First-principles data

[r2SCAN+rVV10 with HSE06 band edges] chalcopyrite MgGeAs2 (001)/cubic LaP (100) junction: band offset VBM(MgGeAs2) − VBM(LaP) = 0.02 eV, band offset CBM(MgGeAs2) − CBM(LaP) = 1.46 eV